Computed values

When the (11-21) facet of intermetallic Ti3MoIr2 [P-3m1, no. 164] is calculated with r²SCAN, the work function φ is 3.87 eV. When the (20-21) facet of intermetallic Pd3InGa2 [P6/mmm, no. 191] is calculated with r²SCAN, the work function φ is 4.35 eV. We ran RPBE on the (100) facet of intermetallic TiRu4Al3 [I4/mmm, no. 139] and found that its work function φ is 4.54 eV. We ran PBEsol on the (130) facet of Ti3AsN [Cmcm, no. 63] and found that its work function φ is 3.85 eV. We ran r²SCAN on the (10-10) facet of intermetallic Hf6CoBi2 [P-62m, no. 189] (without spin polarization) and found that its work function φ is 4.03 eV. We ran r²SCAN on the (112) facet of intermetallic Sc2TiPt3 [Immm, no. 71] and found that its work function φ is 3.98 eV. When the (11-23) facet of intermetallic Hf2Mn3Ni [R-3m, no. 166] is calculated with r²SCAN, the work function φ is 3.99 eV. When the (123) facet of intermetallic Lu3Pd2Ga9 [Immm, no. 71] is calculated with PBEsol, the work function φ is 4.29 eV. When the (30-2) facet of intermetallic Er2Zr3Sn4 [P21/c, no. 14] is calculated with r²SCAN, the work function φ is 3.81 eV. We ran r²SCAN on the (10-10) facet of thallium yttrium nitride TlY3N2 [P63/mmc, no. 194] and found that its work function φ is 2.89 eV. We ran r²SCAN on the (101) surface of PrNi2P2 [I4/mmm] (no spin) and found that its work function φ is 4.73 eV. When the (312) facet of intermetallic Zr6AuIn [Pm-3, no. 200] is calculated with r²SCAN, the work function φ is 3.47 eV.